Computed values

Calculations on carbon incorporated on the nitrogen sublattice in aluminum nitride AlN (biaxial ε$_{∥}$ = -0.5% on (0001), 25% C) with r2SCAN+D3(BJ) (remark: doubtful) yield a net spin magnetisation per cell of 0.234 Bohr magnetons and a highest spin magnetic moment among all atomic sites of 0.077 Bohr magnetons.
With GGA-PBEsol, we obtain for the neutral oxygen vacancy (next to 1 Ga and 3 In) in ordered InGa$_{0.5}$Al$_{0.5}$O$_{3}$ (P$\bar{6}$m2, #187) (calculated in a cell of 30 atoms) a mean outward relaxation of the nearest neighbours around the defect of -0.033 Å and a largest displacement magnitude among host-lattice atoms of 0.158 Å.
With LDA, we obtain for ordered GaAs$_{0.25}$P$_{0.75}$ (P$\bar{4}$3m, #215) a Voigt–Reuss–Hill shear modulus of 53.71 GPa, a Young's modulus E in the Hill approximation of 133.3 GPa, an excess enthalpy over a mechanical mixture of F$\bar{4}$3m GaP and F$\bar{4}$3m GaAs of 6.723 meV per atom, an isotropic Poisson ratio (VRH) of 0.241, a Vickers hardness predicted by an empirical model of 8.110 GPa and a longitudinal sound speed in the polycrystalline material of 5.869 km s⁻¹.
With r²SCAN, we obtain for the thorium germanide ThGe$_{2}$ (Cmcm, #63) an enthalpy of formation of -0.66 eV per atom.